rhombohedral GeAs2Te4 [R-3m, No. 166], (10-110)-oriented surface, Te-terminated, with As beneath
functional: r2SCAN+rVV10
surface energy: 0.32 J/m2